Simulation summary

| Crystal | Symmetry | System | Method | Remark | Result |
|---|---|---|---|---|---|
| unmodified β-Si₃N₄(0001) surface | - | etch step CF4(g) → CF2 (on 1 N) + 2 F (each on 1 Si), with the surface's Si-N formed (CF4 breaking its C-F bond), surface unit cell of 1.50 nm² | r²SCAN+rVV10 | not checked against measurements; the surface is metastable, as it has a lower form | E(TS) − E(adsorbed state) 0.52 eV; saddle-point energy relative to the separated reactants 0.10 eV; reverse activation energy 5.10 eV; maximum energy climb along the reaction path, from any state to a later one 0.52 eV |
| CH₃CH(CH₃)CH₃* → CH₃C(CH₃)CH₃* + H* on the Al-terminated NiAl(100) surface | - | - | harmonic transition-state theory on r²SCAN+rVV10//rev-vdW-DF2 | the same calculation in rev-vdW-DF2 missed its lab check on barriers | log₁₀ of the forward rate constant kf (s⁻¹) at 200 °C -0.2; log₁₀ of the forward rate constant kf (s⁻¹) at 300 °C 1.9; log₁₀ of the forward rate constant kf (s⁻¹) at 400 °C 3.5; 300 °C reverse rate constant per site at unit coverages, log10(k/s⁻¹) -2.0; log10 of the reactive sticking probability at 300 °C -10.0 |
| Lu-substituted polar orthorhombic Hf₀.₅Zr₀.₅O₂ with Lu on 6.25% of cation sites and 1.56% of the O sites vacant to compensate it | - | ε = 0% (biaxial), (001) film, Hf₁₅Zr₁₅Lu₂O₆₃ SQS supercell, uniform P reversal, oxygen moving across the cation planes via a Pbcm structure | HSE06 on r²SCAN+rVV10 geometries | - | calculated band gap (at the transition state) 4.77 eV |
| zirconium | P6₃/mmc | Mn substituting for Zr at an ⟨a⟩-type edge dislocation on the prismatic plane, b = 1/3⟨11-20⟩, ξ ∥ [0001], gliding on (11̄00), periodic images of the defect 10.2 Å apart along the line | PBEsol | - | nearest-neighbor distance of Mn in the bulk 3.08 angstrom; Lowdin charge of Mn, bulk 0.61 e; local magnetic moment of Mn in the bulk host (Hirshfeld partitioning) 3.45 μB |
| SiCl4 adsorbed on Ni/Si-terminated NiSi(111) precovered with 2.6 PF3 per nm² | - | 1.16 nm² cell | RPBE//rev-vdW-DF2 | the same calculation in rev-vdW-DF2 missed its lab check on clean surfaces | adsorption energy ΔE_ads (exothermic negative) 0.28 eV; adsorption energy difference from the bare surface (positive if weaker) 0.04 eV |
| Co(Me-amd)2 adsorbed on Si-terminated CoSi2(111) precovered with 6.1 I per nm² | - | 1.49 nm² cell, Me-amd: N,N'-dimethylacetamidinate | rev-vdW-DF2 | an adsorbed state may be short-lived; the search may have missed a lower arrangement of the layer | maximum Co-N bond length within the adsorbate 1.89 angstrom; maximum C-N bond length within the adsorbate 1.44 angstrom; intra-adsorbate Co–C bond length 2.35 angstrom; longest C-C bond length in the adsorbate 1.50 angstrom |
| α-quartz SiO2 | P3221 | P on Si's site next to interstitial O, net spin 1 μB at charge 0 and 0 μB at charge -1, in a metastable form at charge -1 | HISS | from an extrapolated curve; such barriers missed their lab check, and real ones can be far lower | classical h⁺ capture barrier (CCD curve crossing, q_initial = -1) 1.51 eV |
| aqueous cleavage of the Si-C bond of Si(OH)-CH2 at a corner of the cage Si4(CH2)6, whose other corners bear H (a cluster model of SiC) by acid hydrolysis with H3O⁺ | - | with 3 extra water molecules treated explicitly, 1 mol L⁻¹ etchant, via a dissociative pathway | ωB97M-V/SMD//B3LYP-D4 | this method missed its lab check; no saddle was found, so a constrained structure stands in for it; probably too high, as the hydronium must stay beside the bond | ΔEel(TS2, Si–O formation) vs. separated reactants 26.6 kJ/mol |
| cleavage of the Nb–O bond by aqueous HF₂⁻ in the NbO(OH)₂-ONbO(OH)₂ cluster model of Nb₂O₅ | - | with 3 extra explicit water molecules and 1 M etchant, route where the new group first attaches to the metal | ωB97M-V/SMD//B3LYP-D4 | this method missed its lab check; no saddle was found, so a constrained structure stands in for it; includes the metal's uptake of water; the metal may hold too few waters; forms with a further bridge, which can be much lower, were left out | ΔE(TS3, Nb–O cleavage) relative to isolated reactants -134.3 kJ/mol |
| cubic Y2O3 | Ia-3 | N on O's site next to Si on Y's site, in its lowest form at each charge | HSE06 | not checked against measurements | relaxation volume for q = +1, EF at the VBM -10.5 Å³; V_rel (q = +1, EF = CBM) -5.9 Å³ |
| amorphous InZnO_x (In/Zn = 1/5) | - | O atom (bonded to 3 In and 1 Zn; 3.00 Å from the defect) at interstitial H (charge -1; as H on metal; nearest metals Zn at 1.7 Å, Zn at 1.7 Å, Zn at 2.1 Å, Zn at 2.6 Å and In at 3.1 Å) | LAK on r²SCAN geometries | such values missed their lab check; a learned potential made the glass; usually not the lowest form at this charge; the sign means little, as η is near 1 | NQCC C_Q for ¹⁷O 1.67 MHz |
| alpha-gallium nitride | - | Ga-site B next to Ga-site Sc, charge +1, spin 1/2, about Cs symmetry, nucleus: Ga with 4 N at 1.92 to 1.94 Å, 1.94 Å from the atom with the most spin, mean of 2 alike | HSE06 | - | ⁶⁹Ga quadrupole coupling constant 13.1 MHz; asymmetry of the EFG tensor 0.66; integrated spin magnetization in the atom's Voronoi volume -0.005 electrons; integrated s spin density inside the atomic PAW sphere -0.006 electrons; p contribution to the site's PAW-sphere spin magnetisation -0.010 electrons; atomic d spin population ρd (PAW sphere) 0.009 electrons |